monoclinic Zn₄SiGeO₈ (space group #12) was studied in DFT (PBEsol), where its median photon energy hν for optical transitions equals 9.686 eV.

Within DFT (r2SCAN), orthorhombic perovskite cadmium titanate (space group #62) (under uniaxial strain of +1.6% in the [001] direction, other dimensions fixed) is found to have a CBM effective mass of 0.88 m₀.